First-principles data

At the PET-OMAD-S (machine-learned potential) level, TiTa4NbC6 (space group Cm) (remark: without LO-TO splitting) shows a highest Γ-point phonon frequency of 708 cm^-1.

According to DFT (PBE), InAl2N3 (space group P3m1) (on the lattice of GaAl2N3) has a mean nearest-neighbour distance of 1.864 Å and an average In-site bond length (4 nearest neighbors) of 2.049 Å.

According to DFT (PBEsol), Ta3Re7 (space group P3m1) (at 2 GPa) has an atomic volume of 15.5 Å³/atom.

According to r2SCAN meta-GGA, ReCrO3F2 (space group P21/m) has a largest local magnetic moment (spin contribution) of 3.610 μ_B.